Simulation summary

We ran ωB97X-D3(BJ) on the gas-phase TS for protolytic formation of SiI3OCH3 from SiI2(OCH3)2 and HI with release of CH3OH (singlet path) and found that its d(H–O) of the forming bond is 1.04 Å and its H–O Mayer bond order (forming bond) is 0.69. When vacancy-mediated migration of Rh in NiSi2 (nickel disilicide) in Fm-3m (on Ni's site, paired with a vacancy of Ni) is calculated with RPBE on r²SCAN geometries (remark: not checked against measurements), the vacancy–solute binding energy, positive for attraction is 0.01 eV. When a Ga atom (neighbours O at 1.85, 1.86 and 1.91 Å; H at 1.54 Å; nearest metal Zn at 3.04 Å; 1.54 Å from the defect) at interstitial H (charge -1; as H on metal; nearest metals Ga at 1.5 Å, Zn at 2.2 Å, Ga at 2.7 Å, Ga at 3.2 Å and Zn at 3.7 Å) in amorphous Ga-Zn oxide (Ga:Zn = 2:1) is calculated with LAK on r²SCAN geometries (remark: such values missed their lab check; a learned potential made the glass; usually not the lowest form at this charge; the sign means little, as η is near 1), the ⁷¹Ga C_Q is 26.6 MHz and the EFG tensor asymmetry is 0.97. When a Zn atom (in CH3Zn; bonded to C, and to 3 Ru of the surface) of reacted ZnMe2 (split into CH3Zn (on Ru) and CH3 (on Ru)) on Ru(0001), with a quarter layer of O in hcp hollows (2×2) (coverage 0.99 per nm²) is calculated with r²SCAN ΔSCF on r²SCAN+rVV10 geometries (remark: not checked against measurements; other products may be lower), the core-level Zn 2p3/2 binding-energy shift (relative to Zn bonded to 2 C in gaseous ZnMe2, after adding the adsorbate-free surface's work function) is -2.40 eV, the initial-state part of the Zn 2p3/2 shift (relative to Zn bonded to 2 C in gaseous ZnMe2, after adding the adsorbate-free surface's work function) is 0.75 eV and the final-state (screening) part of the Zn 2p3/2 shift (relative to Zn bonded to 2 C in gaseous ZnMe2, after adding the adsorbate-free surface's work function) is -3.15 eV.